We ran r2SCAN on lead nickel oxide (Pb₂Ni₂O₇) (No. 227) (spin-paired calculation) and found that its formation energy per atom is -0.9 eV/atom.
We ran r2SCAN+U on thallium tungsten oxide (TlWO₃) (No. 88) and found that its energy gain of the lowest magnetic state found (collinear or noncollinear) over the trial's own order is 0.0 meV per magnetic atom, its energy lowering due to spin noncollinearity with the structure frozen is 0.0 meV per magnetic atom, its energy gain of noncollinear order over the lowest collinear state is 0.0 meV per magnetic atom, its stabilisation energy of non-coplanar magnetic order with respect to the lowest-energy planar or collinear order is 0.0 meV per magnetic atom, its ΔE = E(FM) − E(lowest order, noncollinear included) is 0.0 meV per magnetic atom and its μ₀M (noncollinearity allowed) is 0.14 T.
We ran r2SCAN on the (010) surface plane of palladium rhodium selenide (Pd₃RhSe₄) (No. 10) and found that its surface energy per unit area is 0.6 J m-2.
We ran r2SCAN on normal spinel magnesium aluminium oxide and found that its compression modulus is 201 GPa. When it is measured, the bulk modulus is 196 GPa (spinel).
When SrMnGeO5 (P43) is calculated with r2SCAN+U (remark: the magnetic order is undecided), the magnetic moment is 0.4 μB per atom.
We ran r2SCAN on intermetallic Sc₂Co₃Ni₅ (No. 160) and found that its formation energy per atom is -0.2 eV/atom.
We ran r2SCAN+U on barium lanthanum molybdenum oxide (Ba₃LaMo₃O₁₂) (No. 161) and found that its computed energy gap is 1.8 eV.
When MgB₄O₆F₂ (No. 92) is calculated with HSE06, the computed Eg (direct) is 8.81 eV.